Simulation summary

According to MS2, tetragonal ordered Sc0.2In0.8N (I-4m2, #119) has a computed VBM–CBM gap of 0.21 eV.
According to r2SCAN, tetragonal MgYSn2 (P4/mmm, #123) has a DOS near E_F (about ±0.2 eV) of 0.435 states/eV per atom and an average band velocity magnitude at E_F of 7.467 10⁵ m/s.
At the rev-vdW-DF2 level, tetragonal GeSi6C7 (I-4m2, #119) (remark: doubtful: it includes the strain energy of another functional's geometry) shows a formation energy from the elements of -0.19 eV atom⁻¹.
At the PBEsol level, rhombohedral Nb3W3AlSn (R3, #146) (remark: without LO-TO splitting) shows a top zone-centre optical mode of 306 1/cm.
According to TM, InAl3P3As (Pmm2) (-0.75% biaxial strain in the (001) plane) has a strain-induced change in total energy of 0.995 meV/atom and an average in-plane stress (tensile positive) of -0.878 GPa.
At the r2SCAN level, MgCdS2 (R3m) (+1.5% biaxial strain in the (0001) plane, other dimensions held) shows a mean NN distance of 2.494 angstrom, a minimum distance from Mg to its nearest neighbors of 2.460 angstrom and a distance from Mg to its farthest first-shell neighbor of 2.499 angstrom.
According to HSE06, Cu2NiPbO4 (P2/m) (remark: not the ground state) has a V/N of 13.0 Å³ per atom.
According to r2SCAN, SrCaNI (P63mc) (remark: doubtful) has a hole conductivity effective mass (directional harmonic mean) of 5.679 m_0.
At the r2SCAN level, TaMoInC (P-3m1) shows a ρ(300 K) of 43.8 μΩ-cm.
According to PBEsol, tetragonal La2TaVO8 (I-4m2, #119) (remark: doubtful) has a hole conductivity effective mass (directional harmonic mean) of 1.656 m_0.
According to PBEsol, TiMoAgAl (Pmmm) has a DOS near E_F (about ±0.2 eV) of 0.537 states/eV per atom, an average band velocity magnitude at E_F of 3.222 10⁵ m/s, an isotropic shear modulus μ (Hill approximation) of 65.89 GPa, a modulus of elasticity (Hill average) of 174.2 GPa, an intraband plasma frequency ω_p (isotropic average) of 3.618 eV and a ρ × λ (directional average) of 17.61 10⁻¹⁶ Ω m².
According to r²SCAN+D3(BJ), hexagonal hafnium ditelluride (P63mc, #186) (under 4.5 GPa) has a lowest zone-centre optic mode frequency (negative when imaginary) of 27.03 1/cm.